Computed values

formula  case  theory  remark  O 1s XPS binding energy shift (initial-state approximation) referenced to the mean of all O sites in the defect-free film [eV]  initial-state oxygen 1s core-electron binding energy minus that of the same atom without the defect [eV]
amorphous InGaZnO4 of low density (5.24 g/cm³)  O atom (bonded to 2 In and 1 Ga; 3.48 Å from the defect) at interstitial H (charge -1; as H on metal; nearest metals Zn at 1.6 Å, Zn at 1.7 Å, Ga at 3.0 Å, In at 3.1 Å and Zn at 3.1 Å)  r2SCAN  not checked against measurements; a learned potential made the glass; usually not the lowest form at this charge; includes a lasting rearrangement of the glass; without the cell's charged background, about 0.2 eV higher per unit of positive charge; with the core hole its sign may differ  -0.32  0.12